First-principles data

Task: estimate the HISS + one-dimensional multiphonon theory with HSE06 coupling result for Li on Ga's site next to interstitial F in wurtzite GaN in P63mc (net spin 1 μB at charge -2 and 0 μB at charge -3) (remark: the pair isn't bound at some charges; from an extrapolated curve; other routes probably dominate; such values missed their lab check badly, and real capture can be far faster).
Answer: hole capture cross-section σ_p at 300 K via direct multiphonon emission, defect charge q = -3 before capture 8.9e-22 cm²

Task: estimate the HISS result for near-interface C_O plus F in an a-Al2O3/a-InGaZnO4 stack (2.8 Å into the a-InGaZnO4 from interface 1) (remark: one site in one model; one charge is only metastable; includes a wider rearrangement of the stack; an unsure charge correction; the same calculation in HSE06 missed its lab check).
Answer: +5/+4 CTL referenced to the VBM of amorphous InGaZnO4 4.77 eV

Q: What does HSE06 on HSE06+D3(BJ) geometries give for an O atom (bonded to 3 Hf at 1.99 to 2.18 Å; 3.2 Å from the defect's centre; 6.3 Å into the amorphous HfO2 from the other interface) at an O vacancy (charge +2; 6.4 Å into the amorphous HfO2 from the interface) in a stack of amorphous HfO2 on monolayer WSe2 (remark: one small model of the interface; includes a wider rearrangement of the stack; an unsure alignment; atoms move off their sites; the defect has rebonded away from its first site)?
A: The ground-state IAO charge of O is -0.74 e.

Task: estimate the HSE06 ΔSCF on r²SCAN+rVV10 geometries result for a surface Ge atom (bonded to 3 Ge, and to N of the adsorbate; 0.6 Å below the adsorbate-free surface's top heavy atom) beside the adsorbed product of the step SiH(NMe2)3 → SiH(NMe2)2* + NMe2* on bare Ge(100), with buckled dimers (p(2×2)) (coverage 0.78 per nm²) (remark: its lab check passed, but had no case like this; a 3p hole stands in for the 3d one; the product may have lower forms).
Answer: binding energy E_b of the germanium 3d5/2 level with respect to the vacuum level of the surface without adsorbates (calibrated to one measured line) 34.34 eV and ΔBE(Ge 3d5/2) vs. the substrate peak 0.52 eV

Task: estimate the HSE06 on r²SCAN+rVV10 geometries result for polar Pca2₁ Hf0.5Zr0.5O2 containing Zn on 3.12% of cation sites together with compensating O-site vacancies on 1.56% of O sites (lattice-matched to the polar phase's (001) plane under -2% biaxial strain, own minimum-energy orientation, cation disorder from a single Zr16Hf15ZnO63 SQS) (remark: not checked against measurements).
Answer: theoretical electronic band gap (counting any defect levels) 5.2 eV

Q: What does optB88-vdW//rev-vdW-DF2 give for the reaction Ti(N(CH3)2)2Cl2* → Ti(N(CH3)2)2Cl* + Cl* on Si-terminated C49-TiSi2(021) (axes a < c < b) (remark: this method puts whole depositions too far uphill)?
A: The reaction energy at infinite separation of the adsorbed species is -0.37 eV.

Task: estimate the r²SCAN+rVV10 result for a single In adatom on the Ru(10-10) surface (remark: this method missed its lab check on barriers; the slab's magnetism may be an artefact).
Answer: ΔE_hop, second easiest direction 0.841 eV

Task: estimate the r2SCAN meta-GGA result for Mo diffusion along the Σ3(111)[1-10] symmetric tilt GB in fcc Ir (remark: this method missed its lab check).
Answer: E_m of the substitutional Mo–Ir vacancy pair along [1-10] 2.68 eV and E_m of the substitutional Mo–Ir vacancy pair along [11-2] 2.68 eV

Q: What does RPBE give for C substituting for Si at the coincidence interface of tetragonal MoSi2(110) with Ti(0001) (one solute atom per 0.71 nm², matched at 4:9 surface cells, rotated by 0.1°, Ti strained by 2.8% and 2.5%) (remark: the same calculation in r2SCAN missed its lab check; an idealized interface, with no sites tried inside the Ti; a lower structure may exist; a lower, rearranged form isn't counted; the conductor would break within itself first)?
A: The Rice-Wang embrittlement energy per solute atom, signed negative for embrittlers and positive for cohesion enhancers, solute ending up on the Ti fracture surface is -1.02 eV.

Task: estimate the r²SCAN+rVV10 result for the band of the Ga-O stretch of OH bonded to Ga and In (one mode per cell) at the reacting site after the step O-MoO2Cl* + H2O → O-MoO2(OH)* + HCl (earlier: MoO2Cl2 binds at O-H and loses Cl as HCl) on a-InGaZnO4 (6.9 OH/nm²) (lateral cell size 1.2 nm²) (remark: such values missed their lab check in r2SCAN+rVV10; one small patch, and a learned potential made the glass; the product may have lower forms).
Answer: harmonic wavenumber 533 1/cm and harmonic frequency with H replaced by D 523 1/cm

Q: What does rev-vdW-DF2 give for In6 adsorbed on single-layer 1T-HfS2 (lowest-lying isomer found, unreacted with the support) (remark: the same calculation in r2SCAN+rVV10 missed its lab check; a larger cell may hold a lower, longer shape)?
A: The binding energy per atom relative to isolated adatoms (positive = bound) is -0.29 eV, the ΔE for detaching one adatom to infinite separation on the surface is -0.61 eV, the per-atom atomisation energy of the adsorbed cluster into gas-phase atoms, leaving the clean slab is 2.04 eV and the energy cost of dividing into two surface-bound clusters with 3 and 3 atoms is -0.88 eV.

Task: estimate the HSE06 on r²SCAN geometries result for a Zn atom (bonded to 4 O at 1.96 to 2.04 Å) (the lower in coupling of 2 such) in amorphous In-Zn oxide (In:Zn = 1:5) (defect-free, quenched sample 6) (remark: such values missed their lab check; a learned potential made the glass; the sign means little, as η is near 1).
Answer: C_Q(⁶⁷Zn) 15.1 MHz